First-principles data

Calculations on C17H15N3O4S (P-1, No. 2) with r2SCAN+rVV10 yield a C 2p orbital occupancy per atom of 2.8, a normalized first moment of the occupied C 2p projected density of states about the VBM of -4.82 eV, a H 1s orbital occupancy per atom of 0.7, a normalized first moment of the occupied H 1s projected density of states about the VBM of -5.46 eV, an O 2p orbital occupancy per atom of 4.6 and a normalized first moment of the occupied O 2p projected density of states about the VBM of -3.94 eV.

Calculations on PdP3O9 (Cc) with r2SCAN yield a Pd 4d orbital occupancy per atom of 8.0, a normalized first moment of the occupied Pd 4d projected density of states about the VBM of -3.13 eV, a P 3p orbital occupancy per atom of 1.0, a normalized first moment of the occupied P 3p projected density of states about the VBM of -6.75 eV, an O 2p orbital occupancy per atom of 4.8 and a normalized first moment of the occupied O 2p projected density of states about the VBM of -4.25 eV.

With r2SCAN+rVV10, we obtain for CdSb-type ZnSb a Zn 3d orbital occupancy per atom of 10, a normalized first moment of the occupied Zn 3d projected density of states about the VBM of -7.52 eV, a Sb 5s orbital occupancy per atom of 1.8, a normalized first moment of the occupied Sb 5s projected density of states about the VBM of -9.51 eV, a Sb 5p orbital occupancy per atom of 4.0 and a normalized first moment of the occupied Sb 5p projected density of states about the VBM of -2.87 eV.

With r2SCAN, we obtain for RuOF2 (P21/c) a Ru 4d orbital occupancy per atom of 5.8, a normalized first moment of the occupied Ru 4d projected density of states about the VBM of -3.43 eV, an O 2p orbital occupancy per atom of 4.6, a normalized first moment of the occupied O 2p projected density of states about the VBM of -4.74 eV, a F 2p orbital occupancy per atom of 5.5 and a normalized first moment of the occupied F 2p projected density of states about the VBM of -5.24 eV.

With r2SCAN+rVV10, we obtain for RbNdSe2 (R-3m) a Rb 4p orbital occupancy per atom of 6.0, a normalized first moment of the occupied Rb 4p projected density of states about the VBM of -10.30 eV, a Nd 5d orbital occupancy per atom of 1.8, a Se 4p orbital occupancy per atom of 4.9 and a normalized first moment of the occupied Se 4p projected density of states about the VBM of -1.33 eV.

With r2SCAN, we obtain for Y2CoPt3Al4 (P-4m2, No. 115) an Al 3p orbital occupancy per atom of 2.3 and a barycentre of the filled part of the Al 3p band referenced to the Fermi energy of -3.34 eV.

Calculations on Ca3CuIn3Sn2 (P-62m, No. 189) with r2SCAN yield a Sn 5s orbital occupancy per atom of 1.5, a barycentre of the filled part of the Sn 5s band referenced to the Fermi energy of -7.39 eV, a Sn 5p orbital occupancy per atom of 3.5 and a barycentre of the filled part of the Sn 5p band referenced to the Fermi energy of -2.13 eV.

Calculations on Ba2Pd3In (R-3m, No. 166) with r2SCAN yield a Ba 5p orbital occupancy per atom of 5.9, a barycentre of the filled part of the Ba 5p band referenced to the Fermi energy of -14.05 eV, a Pd 4d orbital occupancy per atom of 9.5, a barycentre of the filled part of the Pd 4d band referenced to the Fermi energy of -2.95 eV, an In 5s orbital occupancy per atom of 1.3 and a barycentre of the filled part of the In 5s band referenced to the Fermi energy of -6.01 eV.

With r2SCAN, we obtain for Sc2ZnGa9 (P4/mmm, No. 123) a Sc 3d orbital occupancy per atom of 2.1, a barycentre of the filled part of the Sc 3d band referenced to the Fermi energy of -2.33 eV, a Zn 3d orbital occupancy per atom of 10, a barycentre of the filled part of the Zn 3d band referenced to the Fermi energy of -7.97 eV, a Ga 4s orbital occupancy per atom of 1.2 and a barycentre of the filled part of the Ga 4s band referenced to the Fermi energy of -6.19 eV.

Calculations on La2Ni4RhGe3 (P-4m2, No. 115) with r2SCAN yield a La 5d orbital occupancy per atom of 2.3, a barycentre of the filled part of the La 5d band referenced to the Fermi energy of -2.77 eV, a La 4f orbital occupancy per atom of 0.2, a barycentre of the filled part of the La 4f band referenced to the Fermi energy of -1.89 eV, a Ni 3d orbital occupancy per atom of 8.8 and a barycentre of the filled part of the Ni 3d band referenced to the Fermi energy of -1.96 eV.

Calculations on FePt2 (I4/mmm) with r2SCAN yield a Fe 3d orbital occupancy per atom of 6.5, a barycentre of the filled part of the Fe 3d band referenced to the Fermi energy of -3.55 eV, a Pt 5d orbital occupancy per atom of 9.0 and a barycentre of the filled part of the Pt 5d band referenced to the Fermi energy of -3.50 eV.

Calculations on C5H5BF4KNO (Pbcm, No. 57) with r2SCAN+rVV10 yield an O 2p orbital occupancy per atom of 5.1, a normalized first moment of the occupied O 2p projected density of states about the VBM of -3.37 eV, a N 2p orbital occupancy per atom of 3.6, a normalized first moment of the occupied N 2p projected density of states about the VBM of -3.52 eV, a H 1s orbital occupancy per atom of 0.6 and a normalized first moment of the occupied H 1s projected density of states about the VBM of -5.77 eV.

Calculations on Y3CBiN (P-3m1, No. 164) with r2SCAN yield a Bi 6p orbital occupancy per atom of 3.4, a barycentre of the filled part of the Bi 6p band referenced to the Fermi energy of -2.79 eV, a N 2p orbital occupancy per atom of 4.2 and a barycentre of the filled part of the N 2p band referenced to the Fermi energy of -3.80 eV.

Calculations on CaLaRh2As2 (Imm2, No. 44) with r2SCAN yield an As 4s orbital occupancy per atom of 1.6, a barycentre of the filled part of the As 4s band referenced to the Fermi energy of -11.34 eV, an As 4p orbital occupancy per atom of 3.8 and a barycentre of the filled part of the As 4p band referenced to the Fermi energy of -3.45 eV.

Calculations on Ni3Cu2Si2 (R-3m, No. 166) with r2SCAN yield a Ni 3d orbital occupancy per atom of 8.9, a barycentre of the filled part of the Ni 3d band referenced to the Fermi energy of -2.39 eV, a Cu 3d orbital occupancy per atom of 9.7, a barycentre of the filled part of the Cu 3d band referenced to the Fermi energy of -3.09 eV, a Si 3p orbital occupancy per atom of 3.2 and a barycentre of the filled part of the Si 3p band referenced to the Fermi energy of -4.60 eV.

With r2SCAN+rVV10, we obtain for RbK2CdBr5 (I4/mcm) a Br 4p orbital occupancy per atom of 5.7 and a normalized first moment of the occupied Br 4p projected density of states about the VBM of -1.57 eV.